Calculated properties

Within RPBE on rescaled r²SCAN geometries, a free-standing 1.19 nm thick (101) film of MoSi2 [I4/mmm] (12 atomic layers, both faces Si-terminated and cut 0.99 Å above the next Mo layer, with 7.4 Cl atoms/nm² adsorbed in an ordered layer on the top face, 300 K, current along [010]) (remark: not checked against measurements; the adsorbed atoms are so close that they probably repel and overlap) is found to have a ballistic conductance per unit width of 4.29 G₀/nm, a ballistic Landauer conductance per cross-sectional area G/A of 0.278 ×10¹⁵ S/m², a (G_bal/A)/(G_bal/A)_bulk of 2.49, a conductivity relative to bulk at the same constant relaxation time of 1.78 and a fraction of the adsorbate-free film's ballistic conductance along the same lattice direction of 0.573.
The recoil ejection of H from the surface of modified H:Si(110), 1 ML H on top Si sites plus 4.8 H per nm² (outermost H coordinated to 1 Si of the surface, kicked straight out along the normal, lateral cell area 1.25 nm², 0 K) was studied in r²SCAN molecular dynamics (remark: this method missed its lab check on differences between elements' cohesive energies), where its Eth for recoil ejection equals 3.94 eV and its threshold recoil energy divided by the unrelaxed removal energy equals 1.04.
Ge at the (21-31) twin boundary in hcp Ru (substituting for Ru 1.7 Å from the boundary plane, one solute atom per 0.93 nm²) was studied in r2SCAN (remark: this method missed its lab check), where its E_seg relative to a substitutional site in bulk Ru (negative if bound) equals -0.73 eV.
An O atom (bonded to 1 Ga and 2 Zn; 2.82 Å from the defect) at an O vacancy holding two H (charge 0; as two H on metals; the missing O was bonded to 2 Ga and 1 Zn; nearest metals Ga at 1.8 Å, Zn at 2.0 Å, Zn at 3.0 Å, Zn at 3.1 Å and Ga at 3.2 Å) in amorphous ternary oxide containing gallium and zinc in a mole ratio of 1 to 1 was studied in LAK on r²SCAN geometries (remark: such values missed their lab check; a learned potential made the glass; includes a lasting rearrangement of the glass), where its oxygen-17 quadrupolar coupling C_Q equals 3.89 MHz.
Within DD-PBE0 on HSE06 geometries, the (Ga_{Si} + C_{i}) complex in 4H-SiC (4H polytype, charge 0, spin 1/2, on the quasi-cubic site of Si, about Cs symmetry, nucleus: C with 1 C at 1.28 Å, 2 Si at 1.80 to 1.97 Å and 1 Ga at 2.20 Å, part of the defect and with the most spin, mean of 2 alike) is found to have an isotropic ¹³C hyperfine coupling constant of 85.7 MHz, an anisotropic ¹³C HFC A_aniso (A∥ = A_iso + 2A_aniso) of 27.9 MHz and a Voronoi atomic spin population ρ of 0.283 electrons.
BaF2 [Fm-3m] (fluorite-type structure, in tension along [110], other stresses relaxed) was studied in r2SCAN, where its true stress at 1% tensile strain equals 0.68 GPa, its true stress at 2.5% tensile strain equals 1.67 GPa, its true stress at 5% tensile strain equals 3.26 GPa, its true stress at 7.5% tensile strain equals 4.70 GPa, its true stress at 10% tensile strain equals 5.98 GPa and its true stress at 12.5% tensile strain equals 7.05 GPa.
An O atom (bonded to 2 In and 1 Ga; 3.49 Å from the defect) at an O vacancy with one H 2.6 Å away (charge -1; as H on metal; the missing O was bonded to 2 In and 1 Ga; the metals nearest to the vacant site are In at 1.4 Å, In at 1.9 Å, Ga at 2.2 Å, In at 3.4 Å and In at 3.4 Å) in amorphous ternary oxide containing indium and gallium in a mole ratio of 2 to 1 was studied in r2SCAN (remark: not checked against measurements; a learned potential made the glass; metals trap two of the electrons, and in HSE06 such forms are almost never as stable as charge +1; without the cell's charged background, about 0.2 eV higher per unit of positive charge; with the core hole its sign may differ), where its initial-state O 1s core-level binding energy shift relative to the O average in the defect-free film equals 0.17 eV and its change in the atom's initial-state O 1s binding energy on introducing the defect equals 0.11 eV.
An H atom (neighbours Ga at 1.54 Å (which has 3 O); nearest O at 2.46 and 2.55 Å) at an O vacancy holding one H (charge +1; as H on metal; the missing O was bonded to 3 Ga; nearest metals Ga at 1.8 Å, Ga at 2.1 Å, Ga at 2.4 Å, Ga at 3.2 Å and Ga at 3.5 Å) in amorphous-phase Ga2O3 was studied in LAK on r²SCAN geometries (remark: such values missed their lab check, which had only other elements; a learned potential made the glass), where its quadrupolar coupling C_Q(²H) equals 0.084 MHz and its asymmetry parameter η of the electric field gradient tensor equals 0.04.
Within PBEsol ΔSCF on r²SCAN+rVV10 geometries, an N atom (bonded to 2 C and Hf; one of 4 alike) of intact adsorbed Hf(NMe2)4 on β-Si3N4(10-10) surface with 4.5 NH2 and 4.5 NH groups per nm² (adsorbate coverage of 0.76 per nm²) (remark: not checked against measurements) is found to have a N 1s core-level shift with respect to N bound to 2 C and Hf in gas-phase Hf(NMe2)4 of -2.08 eV.
Mg on Sc's site next to Zr on Sc's site in cubic Sc2O3 [Ia-3] (charge 0, on the Sc site with 6 O at 2.12 Å and the Sc site with 6 O at 2.08 to 2.16 Å, atom: Zr with 6 O at 2.05 to 2.15 Å, part of the defect) was studied in r²SCAN ΔSCF (remark: such values missed their lab check, which had only other elements), where its Zr 3d core-level binding energy shift relative to substitutional Zr on the Sc site in charge state +1 equals -0.32 eV, its Zr 3d initial-state CLS vs. Zr_Sc (q = +1) equals -0.32 eV and its core-hole screening contribution to the Zr 3d binding-energy shift with respect to substitutional Zr_Sc with charge +1 equals 0.00 eV.
Within r²SCAN+rVV10//rev-vdW-DF2, the elementary step SiH3N(CH3)2* → N(CH3)2* + SiH3* over Co/Si-terminated CoSi(100) at an iPr-dad precoverage of 0.6 per nm² (1.56 nm² cell, iPr-dad: 1,4-diisopropyl-1,4-diazabutadiene) (remark: the same calculation in rev-vdW-DF2 missed its lab check on clean surfaces' barriers; the energy of spin polarization is rev-vdW-DF2's; only an estimate, as no saddle converged; the slab's lower magnetic state isn't used) is found to have a transition-state energy referenced to the vapor-phase reactant of -0.94 eV.
Within r²SCAN+rVV10, a Hf atom (bonded to 4 O, and to 2 Cu of the surface) of intact adsorbed Hf(OtBu)4 on bare Cu(111) (coverage 0.67 per nm²) is found to have a shortest Hf–O bond length of 1.91 angstrom, a longest Hf–O bond length of 2.11 angstrom, a Hf–Cu bond length to the surface of 2.94 angstrom and a height relative to the topmost heavy atom of the surface before adsorption of 2.6 angstrom.
Within LAK ΔSCF on r²SCAN geometries, the metal atom (of those within 4 Å) whose 1s level changes most at an O vacancy (charge +2) in amorphous ternary oxide containing indium and gallium in a mole ratio of 1 to 5 (remark: not checked against measurements; a learned potential made the glass; some sites include a lasting rearrangement of the glass) is found to have a 1σ scatter in ΔEB(Ga 2p) over 32 sites where the atom is Ga of 0.47 eV.
Within PBE0-D3(BJ)//ωB97X-D3(BJ), the gas-phase abstraction Pt(MeCp)(CH3)3 + F → Pt(MeCp)(CH2)(CH3)2 + HF (remark: the same calculation in ωB97M-V missed its lab check on transition metals' reaction enthalpies) is found to have a molar reaction enthalpy ΔrH at T = 298 K of -146.8 kJ/mol.
Within r2SCAN, an O atom (bonded to 2 Ga and 1 Zn; 2.74 Å from the defect) at an O vacancy with one H 2.3 Å away (charge -1; as H on metal; the missing O was bonded to 1 In and 2 Ga; the metals nearest to the vacant site are Ga at 1.5 Å, Zn at 1.6 Å, Zn at 2.3 Å, Ga at 2.5 Å and Ga at 3.0 Å) in amorphous-phase InGaZnO4 (remark: not checked against measurements; a learned potential made the glass; metals trap two of the electrons, and in HSE06 such forms are almost never as stable as charge +1; without the cell's charged background, about 0.2 eV higher per unit of positive charge; with the core hole its sign may differ) is found to have an initial-state O 1s core-level binding energy shift relative to the O average in the defect-free film of -0.43 eV and a change in the atom's initial-state O 1s binding energy on introducing the defect of -0.12 eV.
Al(CH3)3Cl adsorbed on the (100) facet of NiAl with Al as the terminating layer was studied in optB88-vdW//rev-vdW-DF2 (remark: the same calculation in rev-vdW-DF2 missed its lab check; a bond is so stretched that an adsorbate may be little more than its pieces; some starts fell apart, so it may be short-lived), where its formation energy (reference phases: Al(s), CH4(g), HCl(g), H2(g)) equals -1.56 eV.
A Ga atom (bonded to 4 O; 3.22 Å from the defect) at an O vacancy (charge 0; the missing O was bonded to 4 Zn; nearest metals Zn at 1.6 Å, Zn at 1.7 Å, Zn at 1.9 Å, Zn at 2.4 Å and Zn at 3.1 Å) in amorphous ternary oxide containing gallium and zinc in a mole ratio of 1 to 5 was studied in LAK on r²SCAN geometries (remark: such values missed their lab check; a learned potential made the glass), where its C_Q(⁷¹Ga) equals 11.2 MHz.
Within r²SCAN+rVV10, GaN with dual cation substitution by Li (4.17%) and Ta (4.17%) in the layered-hexagonal (h-BN-type) phase, layers held planar (fully relaxed, single Ga44Li2Ta2N48 SQS) is found to have an ECN(Ga) of 3.6, a mean bond length of gallium atoms of 1.941 angstrom, an ECN(Li) of 3.6, a mean bond length of lithium atoms of 2.029 angstrom, an ECN(Ta) of 4.1 and a mean bond length of tantalum atoms of 1.977 angstrom.
The Pd_{Ge} defect in hexagonal GeO2 was studied in r²SCAN with HSE06 band edges (remark: a charge may not be stable; a further charge may be stable; the carriers may be the host's own), where its maximum stable charge state equals 4 e.
Within B3LYP-D4/C-PCM, the first transition state in the aqueous cleavage of the Si-Si bond of SiH3-SiH3 (a cluster model of silicon) by HF2⁻ (1 further explicit water, etchant at 1 mol/L, associative path; at this point: Si-F forms) (remark: the vibrations don't confirm a saddle) is found to have a Si–Si_LG distance (LG: leaving group) of 2.345 angstrom, a Si-F distance (forming bond) of 2.034 angstrom and an angle between the incoming and leaving groups at the reaction center of 88 deg.
Within LDA, rutile TiO2 with 3 B for Ti and 1 interstitial B in 16 formula units (lowest arrangement found, stress-free, space group P1, the ideal rutile cell's axes a ≤ b, single domain at 0 K and fixed strain) (remark: the same calculation in r2SCAN+rVV10 missed its lab check; the rutile cell can't hold a distortion that may lower it; the cell is polar, so this may be a frozen ferroelectric's response; undoped rutile TiO2 comes out much too soft) is found to have an average static dielectric constant of 55.9, a zero-frequency relative permittivity along a of 55.9, a static εr along b of 57.7 and a static dielectric constant along c of 53.9.
wurtzite-structure ZnO with 8.33% cation-site occupancy by indium and 4.17% charge-compensating metal-site vacancies (zero stress, one Zn42In4O48 special quasirandom structure (SQS), single-domain) was studied in LDA (remark: not checked against measurements), where its piezoelectric coefficient e33 equals 2.10 C/m2, its piezoelectric coefficient e31 equals -0.55 C/m2, its piezoelectric coefficient e15 equals -0.47 C/m2 and its effective piezoelectric stress coefficient e31,f of a clamped film equals -1.84 C/m2.
the reaction Rh(acac)(cod)* → Rh(acac)* + cod* on Rh(111) precovered with 23.5 B per nm² (1.57 nm² cell, acac: acetylacetonate, cod: 1,5-cyclooctadiene) was studied in RPBE//rev-vdW-DF2 (remark: the layer has a lower arrangement that the search missed; the barrier may be far too high, as the path may not begin at the reactant's lowest pose; the surface itself rearranges; the layer rearranges into a higher form than its reference, and a lower one may exist; the search may have missed a lower arrangement of the layer; the path may rise further; only an estimate, as no saddle converged), where its transition-state energy referenced to the vapor-phase reactant equals 0.21 eV.
Within r²SCAN+rVV10, the Ta_{i} defect in stibnite Sb2S3 is found to have a Bader charge on Ta for defect charge state q = +5 of 2.09 e, a Bader charge on Ta for defect charge state q = +3 of 2.00 e, a Bader charge on Ta for defect charge state q = +1 of 1.85 e, a Bader charge on Ta for defect charge state q = -1 of 1.68 e and a Bader charge on Ta for defect charge state q = -3 of 1.71 e.
Within RPBE, the (O_{i} + V_{Al}) complex in ReAl6 [Cmcm] (V_Al on the 8e site) (remark: not checked against measurements; probably only metastable against splitting into two defects) is found to have an E_f − E_f,min for O sites, Al-rich limit bounded by zero native defect formation energy of 2.22 eV, an E_f − E_f,min for O sites, Re-rich limit bounded by zero native defect formation energy of 1.80 eV and a formation energy above that of the most favorable O site, for chemical potentials at the middle of their allowed range of 2.01 eV.
Within RPBE//rev-vdW-DF2, the reaction CoCp(CO)2(g) + 2 SiH3CH3(g) → CoSi2(s) + CpH(g) + 2 CO(g) + 3/2 H2(g) + 2 CH4(g) (remark: this method missed its lab check, putting depositions too far uphill) is found to have an electronic energy change of the reaction, ΔE of -0.42 eV, a reaction free energy ΔG(T = 200 °C, pi = 1 bar for each gas) of -2.39 eV, a reaction free energy ΔG(T = 300 °C, pi = 1 bar for each gas) of -2.80 eV and a reaction free energy ΔG(T = 400 °C, pi = 1 bar for each gas) of -3.20 eV.
dissociative electron capture by gaseous Co(CO)2(NO)(NH3) to form the Co(CO)2(NH3)⁻ anion and neutral NO was studied in CCSD(T)//ωB97X-D3(BJ) (remark: not checked against measurements; some of this molecule's thresholds have a large triples correction), where its thermochemical onset at 0 K equals 1.02 eV.
gaseous SnMe3(GeH3) (name: (germyl)trimethyltin) was studied in binary-encounter-Bethe (BEB) theory on G0W0 levels//ωB97X-D3(BJ) (remark: this method missed its lab check), where its maximum total electron-impact ionization cross section equals 19.3 Å².
Within HSE06 at r²SCAN's lattice, the (Al_{Zn} + H_{i}) complex in ZnSe (charge 0, C3v symmetry, local vibrational mode: the 2nd highest of 3, a bend or wag of H across its bond to Al, 2-fold degenerate) is found to have a harmonic frequency calculated in the 64-atom host supercell with one k-point of 828 cm^-1.
Within PBE0-D3(BJ)/SMD//B3LYP-D4 with 12 explicit outer waters, the aqueous equilibrium [Zr(H3SiO4)(OH)(H2O)6]²⁺ ⇌ [Zr(H3SiO4)(OH)2(H2O)3]⁺ + 2 H2O + H⁺ (ligand, in any protonation state: silicate) (remark: the same calculation in ωB97M-V/SMD missed its lab check; the method's mean absolute error on like measurements is 2.2 log units) is found to have an ionisation constant pKa at 25 °C of -1.3.
A surface Cu atom (bonded to O, and to O of the adsorbate; 0.6 Å below the adsorbate-free surface's top heavy atom) beside intact adsorbed HCOOH on pristine Cu2O(111) (adsorbate coverage of 0.81 per nm²) was studied in HSE06 ΔSCF on r²SCAN+rVV10 geometries (remark: its lab check passed, but had no case like this; another termination may be more stable; the surface is metastable, as it has a lower form; partly dissociated, with a bond stretched by over 18%; includes a rearrangement of the slab; its calibration, in a metal, may not carry over; less sure for a transition metal in a compound), where its Cu 2p3/2 binding energy (referenced to the vacuum level of the adsorbate-free surface, calibrated to one measured line) equals 937.66 eV.
An O atom (bonded to 2 In and 2 Zn; 2.96 Å from the defect) at an O vacancy (charge 0; the missing O was bonded to 3 In and 1 Zn; nearest metals In at 2.0 Å, In at 2.1 Å, Zn at 2.5 Å, In at 2.7 Å and Zn at 2.9 Å) in amorphous oxide with a metal composition of In:Ga:Zn = 3:1:1 was studied in LAK on r²SCAN geometries (remark: such values missed their lab check; a learned potential made the glass; it may ionize in a larger cell), where its oxygen-17 quadrupolar coupling C_Q equals 2.98 MHz.